[BEEF-vdW] ZrTaNbN (P21/m), 2 + 2 superlattice: calculated electronic band gap = 0.00 eV
[HSE06] Co4Ag (R-3m): calculated electronic band gap = 0.00 eV
[HSEsol] Ga2SbAs (P3m1), 1 + 1 superlattice: calculated electronic band gap = 0.00 eV [experiment: GaAs0.5Sb0.5 (alloy, F-43m): band gap 0.81 eV]
[HSE06] Sn2Ge2SeSTe2 (Pm), 1 + 1 superlattice: calculated electronic band gap = 0.58 eV
[PBEsol] CuAgSc2S4 (I-4), 1 + 1 superlattice: calculated electronic band gap = 1.29 eV
[PBEsol] NiSi2 (nickel disilicide) (Fm-3m): calculated electronic band gap = 0.00 eV
[LDA] TaNbCSe2, 2D sheet, two layers, turned 180°, Se over C: calculated electronic band gap = 0.00 eV
[mBEEF] BaCaPt4Bi2Sb2 (Pm), 1 + 1 superlattice: calculated electronic band gap = 0.00 eV
[MS-PBEl] InIr5 (P-3m1): calculated electronic band gap = 0.00 eV
[LDA] BaSrFeRuO6 (R-3m), 2 + 2 superlattice: calculated electronic band gap = 0.00 eV
[r2SCAN] YCo2Ge (Cmcm): calculated electronic band gap = 0.00 eV
[OFR2] TaNbRu2Co2Pt2 (Pmmm), 2 + 2 superlattice: calculated electronic band gap = 0.00 eV
[OFR2] YPtSi2 (Cmcm): calculated electronic band gap = 0.00 eV
[PBEsol+DMFT] Mo2AsP (Pmm2), 3 + 3 superlattice: calculated electronic band gap = 0.00 eV
[PBEsol] AgPtCu2 (P2/c), 4 + 4 superlattice: calculated electronic band gap = 0.00 eV
[HSEsol] NiPtAl4 (Pmmn), 2 + 2 superlattice: calculated electronic band gap = 0.00 eV
[r2SCAN] KRbCu2C4 (P4/mmm), 1 + 1 superlattice: calculated electronic band gap = 2.00 eV
[PBEsol+DMFT] Mo2Pd3Au3 (Pmmn), 2 + 2 superlattice: calculated electronic band gap = 0.00 eV
[r2SCAN-L] W2IrPt (P2/m), 4 + 4 superlattice: calculated electronic band gap = 0.00 eV
[r2SCAN-L] TaNi3AlGa (Pmmm), 1 + 1 superlattice: calculated electronic band gap = 0.00 eV
[HISS] CaRhSiN (P4/nmm): calculated electronic band gap = 0.00 eV
[TASK] KNaCu2TeSe (P-3m1), 2 + 2 superlattice: calculated electronic band gap = 0.75 eV
[PBE0] Ba2Ag2BiSb (P-6m2), 1 + 1 superlattice (remark: doubtful: the k-mesh, or the interpolation on it, may be too coarse): calculated electronic band gap = 1.15 eV
[v2-sregTM] Ti4GeC2P (P-6m2): calculated electronic band gap = 0.00 eV
[PBEsol+DMFT] MgMnSe2 (P4/mmm), 3 + 3 superlattice (remark: not the ground state): calculated electronic band gap = 1.57 eV
[DD-RSH-CAM] LiLa2AuO2S2 (P-4m2): calculated electronic band gap = 2.93 eV
[r2SCAN-L] CuNiAlB2 (Cmmm), 2 + 2 superlattice: calculated electronic band gap = 0.00 eV
[PBEsol] HoTiGe (P4/nmm): calculated electronic band gap = 0.00 eV
[HSE12] MgLaGa4 (F-43m): calculated electronic band gap = 0.00 eV
[HSE06] SrLaCo (Cmcm): calculated electronic band gap = 0.00 eV
[evGW0@PBEsol] YBiIn2O6 (P-6m2), 2 + 2 superlattice: calculated electronic band gap = 2.06 eV
[N12-SX] SnS (P21/m): calculated electronic band gap = 0.73 eV [experiment: SnS (Pnma): band gap 1.08 eV (300 K, optical absorption)]